DFT results

formula	space group	system	method	remark	result
Ge	P63/mmc	hexagonal-diamond structure, in tension along [10-10], other stresses relaxed	r²SCAN	-	volume change at 15% tensile strain 10.4 %; volume change at 17.5% tensile strain 11.6 %; volume change at 20% tensile strain 12.6 %; volume change at 22.5% tensile strain 13.3 %; volume change at 25% tensile strain 13.7 %
cubic NiSi2 (nickel disilicide)	Fm-3m	cubic fluorite phase, [100] tensile loading, zero lateral and shear stresses	r²SCAN	past the first instability in r2SCAN	volume change at 40% tensile strain 15.1 %; volume change at 42.5% tensile strain 16.4 %; volume change at 45% tensile strain 17.8 %; volume change at 47.5% tensile strain 19.1 %; volume change at 50% tensile strain 20.7 %; volume change at 52.5% tensile strain 22.2 %
hexagonal V2AlC (vanadium aluminum carbide)	P6_3/mmc	MAX-phase structure under uniaxial tensile stress along [2-1-10], lateral and shear stresses relaxed to zero	r²SCAN	run without spin, though a magnetic state lies lower at the highest stress	volume change at 15% tensile strain 7.8 %; volume change at 17.5% tensile strain 9.2 %
cubic ZrN (zirconium nitride)	Fm-3m	uniaxial strain ⊥ (111), zero transverse strain	r²SCAN	-	volume change at 1.2% tensile strain 1.2 %; volume change at 3% tensile strain 3.0 %; volume change at 6% tensile strain 6.0 %; volume change at 9% tensile strain 9.0 %; volume change at 12% tensile strain 12.0 %; volume change at 15% tensile strain 15.0 %
cubic Y2O3 (yttrium oxide)	Ia-3	bixbyite (Ia-3), shear system (011)[100] with the other five stress components relaxed	r²SCAN	-	shear-induced dilatation at 21% shear strain -0.3 %; shear-induced dilatation at 22.8% shear strain -0.5 %; shear-induced dilatation at 24.5% shear strain -1.0 %
cubic AlAs (aluminum arsenide)	F-43m	under (001)[100] shear, all other stress components relaxed	r²SCAN	-	shear-induced dilatation at 21% shear strain 0.0 %; shear-induced dilatation at 24.5% shear strain -0.3 %; shear-induced dilatation at 28% shear strain -0.8 %; shear-induced dilatation at 31.5% shear strain -1.5 %; shear-induced dilatation at 35% shear strain -2.4 %; shear-induced dilatation at 38.5% shear strain -12.8 %
hexagonal WC (tungsten carbide)	P-6m2	WC structure, sheared on the (0001) plane in the [1-100] direction with 4 GPa superimposed hydrostatic pressure, other stresses relaxed, stress and strain measured from the pressurized state	r²SCAN	-	shear-induced dilatation at 1.4% shear strain 0.0 %; shear-induced dilatation at 3.5% shear strain 0.1 %; shear-induced dilatation at 7% shear strain 0.4 %; shear-induced dilatation at 10.5% shear strain 0.8 %; shear-induced dilatation at 12.2% shear strain 1.1 %; shear-induced dilatation at 14% shear strain 1.4 %
BeO	P63mc	wurtzite structure, in shear on (10-10) along [-12-10], other stresses relaxed	r²SCAN	-	shear-induced dilatation at 1.4% shear strain 0.0 %; shear-induced dilatation at 3.5% shear strain 0.0 %; shear-induced dilatation at 7% shear strain 0.0 %; shear-induced dilatation at 10.5% shear strain 0.1 %; shear-induced dilatation at 14% shear strain 0.1 %; shear-induced dilatation at 17.5% shear strain 0.1 %
InP (indium phosphide)	F-43m	ordered alloy with Si substituting for 1 of 8 In atoms, charge-neutral In7SiP8 cell with F-43m symmetry, under [111] uniaxial tensile stress, remaining stresses zero	r²SCAN	-	volume change at 1% tensile strain 0.4 %; volume change at 2.5% tensile strain 0.9 %; volume change at 5% tensile strain 2.1 %; volume change at 7.5% tensile strain 3.4 %; volume change at 10% tensile strain 4.9 %; volume change at 12.5% tensile strain 6.6 %
cubic TaC (tantalum carbide)	Fm-3m	tensile loading in the [110] direction, uniaxial stress state	r²SCAN	past the first instability in r2SCAN	volume change at 40% tensile strain 21.2 %; volume change at 42.5% tensile strain 22.8 %; volume change at 45% tensile strain 24.2 %
tetragonal TiO2 (titanium dioxide)	I4_1/amd	anatase, [100] tension, other stress components zero	r²SCAN	past the first instability in r2SCAN	volume change at 20% tensile strain 12.9 %; volume change at 22.5% tensile strain 15.0 %; volume change at 25% tensile strain 17.3 %; volume change at 27.5% tensile strain 19.6 %
Mo	Im-3m	ordered alloy with Sc on 1 of 16 Mo sites, neutral Mo15Sc cell of symmetry Pm-3m, in tension along [100], other stresses relaxed	r²SCAN	-	volume change at 1% tensile strain 0.5 %; volume change at 2.5% tensile strain 1.2 %; volume change at 5% tensile strain 2.5 %; volume change at 7.5% tensile strain 3.6 %; volume change at 10% tensile strain 4.6 %; volume change at 12.5% tensile strain 5.5 %
cubic HfC (hafnium carbide)	Fm-3m	tensile loading in the [110] direction, uniaxial stress state	r²SCAN	past the first instability in r2SCAN	volume change at 17.5% tensile strain 11.5 %; volume change at 20% tensile strain 13.3 %; volume change at 22.5% tensile strain 15.0 %; volume change at 25% tensile strain 16.6 %; volume change at 27.5% tensile strain 18.2 %; volume change at 30% tensile strain 19.9 %
SiC	F-43m	in uniaxial strain normal to (111), lateral lattice held	r²SCAN	-	volume change at 1.2% tensile strain 1.2 %; volume change at 3% tensile strain 3.0 %; volume change at 6% tensile strain 6.0 %; volume change at 9% tensile strain 9.0 %; volume change at 12% tensile strain 12.0 %; volume change at 15% tensile strain 15.0 %